Simulation summary

Task: estimate the r2SCAN result for Al at the Ge position (Al_Ge) (site 1 of 2) in Ge1 Ni2 (P-62m) (1 out of 9).
Answer: DOS near EF (about ±0.4 eV) 0.553 states/eV per atom

Q: What does PBEsol give for Co2 Hf3 Si4(110) (C2/m) (7.1 Å thick)?
A: The E_vac − EF is 3.9 eV.

Q: What does HSE06 give for a neutral Al-on-In antisite (site 2 of 2) in In2Al3BAs6 (Cm) (36-atom cell, from the pure elements) (remark: doubtful: it includes the strain energy of another functional's geometry)?
A: The E_f is -0.7 eV.

Task: estimate the r2SCAN result for Al2 As6 B2 Ga1 In1 (Pm).
Answer: V/N 20 Å³ per atom

Q: What does r2SCAN give for Sn at the Pt position (Sn_Pt) in Pt1 Sb1 Te1 (P2_13) (1 out of 8)?
A: The DOS near EF (about ±0.4 eV) is 0.408 states/eV per atom.

Task: estimate the LDA result for O4 Pt1 Ru1 (P2_1/c).
Answer: DOS near EF (about ±0.4 eV) 0.497 states/eV per atom

Task: estimate the r2SCAN result for I at the Te position (I_Te) in Ag1 Cu2 Sb1 Te4 (I-42m) (1 out of 20).
Answer: DOS near EF (about ±0.4 eV) 0.344 states/eV per atom

Q: What does SevenNet-l3i5 (machine-learned potential) give for Re at the W position (Re_W) in B1 W2 (I4/mcm) (1 out of 16)?
A: The energy of substitution is 0.3 eV.

Q: What does r2SCAN give for a neutral Ru-on-Cu antisite (site 3 of 3) in Ti6RuCu5 (Cm) (36-atom cell)?
A: The mean outward NN displacement Δr around the defect is 0.000 angstrom and the largest displacement of a host atom is 0.080 angstrom.

Task: estimate the PBEsol+D3(BJ) result for Al4 Np1 (Imma) (remark: not the ground state).
Answer: magnetic moment 0.8 μB per atom

Q: What does vdW-DF3-opt2 give for the neutral Pb vacancy (V_Pb) (next to 4 S and 2 Se) in Pb4 S3 Se1 (P-1) (32-atom supercell)?
A: The calculated largest eigenvalue gap in the neighborhood of the Fermi level is 0.617 eV and the calculated HOMO-LUMO gap is 0.000 eV.

Task: estimate the PBEsol result for the (100) surface of Fe5Pd7 (C2/m) (6.6 Å film).
Answer: magnetic moment 1.4 μB per atom

Task: estimate the PET-MAD-S 1.6 (machine-learned potential) result for neutral antisite Al on the Pd sublattice (Al_Pd) (11-fold site) in Al1 Hf1 Pd5 (P4/mmm) (relative to the pure elements, supercell of 56 atoms).
Answer: E_f 0.4 eV

Task: estimate the r2SCAN result for Al1 Ti2(100) (Pnma) (10.2 Å thick).
Answer: specific surface energy 2.1 J/m^2

Task: estimate the PBEsol result for CrMn2Al (P4/mmm).
Answer: DOS near EF (about ±0.4 eV) 0.899 states/eV per atom, near-EF spin polarization -42.14 %, Hill-averaged shear modulus GH 116.1 GPa, Hill Young's modulus EH 296.4 GPa, c11 389.3 GPa and c12 125.8 GPa

Task: estimate the r2SCAN+D3(BJ) result for Pb substituting for Ti in Ti2WMoSe8 (Imm2) (1 in 4).
Answer: energy of substitution 4.8 eV

Q: What does LDA give for V substituting for Ge in GeS2 (I-42d) (1 in 16) (remark: doubtful: it includes the strain energy of another functional's geometry)?
A: The energy of substitution is -0.8 eV.

Task: estimate the AM05 result for Ca5 Pt2 (C2/c).
Answer: DOS near EF (about ±0.4 eV) 0.531 states/eV per atom

Task: estimate the PBEsol result for Ga1 Ge1 Sc1 Te4 (I-4).
Answer: c11 33.79 GPa, c12 19.73 GPa, c13 19.90 GPa, c33 24.69 GPa, c44 6.16 GPa and highest Gamma-point phonon wavenumber of the calculated cell 239.0 cm-1

Task: estimate the r2SCAN result for the neutral Zn vacancy (V_Zn) (site 3 of 3) in Au1 Sn3 Sr2 Zn4 (P-4m2) (30-atom supercell).
Answer: mean outward NN displacement Δr around the defect -0.145 angstrom and largest displacement of a host atom 0.307 angstrom

Task: estimate the HISS result for O7 P1 V3(11-20) (R3m) (12.0 Å thick).
Answer: largest on-site spin moment 1.652 μB

Task: estimate the HSE06 result for Al1 In1 S2(010) (Ima2) (4.5 Å thick).
Answer: specific surface energy 0.5 J/m^2

Task: estimate the PBEsol+DMFT result for Ni6 Pd1 W1 (P4/mmm).
Answer: maximum dynamically screened moment of a d shell in the paramagnetic state 0.296 μB and largest unscreened (instantaneous) d-shell local moment 1.044 μB

Task: estimate the MACE-MPA-0 (machine-learned potential) result for Cu2 Fe1 Ni1 Zr8 (P422).
Answer: E_f -0.2 eV/atom